Computed values

Sc2CF2 (P-3m1) / PBEsol+SOC (remark: doubtful) / directional harmonic mean hole mass ⟨1/m_h*⟩⁻¹: 1.044 m0
B2Al4P5As (P3m1) / GGA-PBEsol / directional harmonic mean hole mass ⟨1/m_h*⟩⁻¹: 0.364 m0 / Voigt–Reuss–Hill shear modulus: 53.49 GPa / modulus of elasticity (Hill average): 135.1 GPa / elastic tensor component C11: 159.9 GPa / elastic tensor component C12: 52.60 GPa
RbMg3ZnPAs2 (Pmm2) / r²SCAN (remark: doubtful) / directional harmonic mean hole mass ⟨1/m_h*⟩⁻¹: 0.569 m0
Ga5Al3Sb8 (Amm2) / r²SCAN / directional harmonic mean hole mass ⟨1/m_h*⟩⁻¹: 0.117 m0
AgGaP2Se2S4 (P1) / HLE17 (remark: doubtful) / directional harmonic mean hole mass ⟨1/m_h*⟩⁻¹: 1.031 m0
Cd3MgSe3Te (P3m1) / r²SCAN-L / directional harmonic mean hole mass ⟨1/m_h*⟩⁻¹: 0.401 m0
Rb3K2AgSb2 (R-3m) / GGA-PBEsol (remark: doubtful) / directional harmonic mean hole mass ⟨1/m_h*⟩⁻¹: 0.976 m0
ScSbCo2O6 (R3) / HSE (remark: not the ground state) / directional harmonic mean hole mass ⟨1/m_h*⟩⁻¹: 4.224 m0 / maximum spin magnetic moment on a single atom: 2.679 μB
Ga5PAs4 (I-4) / GGA-PBEsol / directional harmonic mean hole mass ⟨1/m_h*⟩⁻¹: 0.100 m0 / Voigt–Reuss–Hill shear modulus: 45.12 GPa / modulus of elasticity (Hill average): 112.0 GPa / elastic tensor component C11: 123.7 GPa / elastic tensor component C12: 41.93 GPa
Ag2SiS3 (Cc) / PBEsol+D3 (remark: doubtful) / directional harmonic mean hole mass ⟨1/m_h*⟩⁻¹: 0.831 m0
Cs2NaScH6 (Fm-3m) / LDA (VWN) / directional harmonic mean hole mass ⟨1/m_h*⟩⁻¹: 1.401 m0
Cs2NaTaSe4 (I-42m) / vdW-DF3-opt1 / directional harmonic mean hole mass ⟨1/m_h*⟩⁻¹: 1.135 m0 / Voigt–Reuss–Hill shear modulus: 6.70 GPa / modulus of elasticity (Hill average): 17.94 GPa / elastic tensor component C11: 42.64 GPa / elastic tensor component C12: 7.21 GPa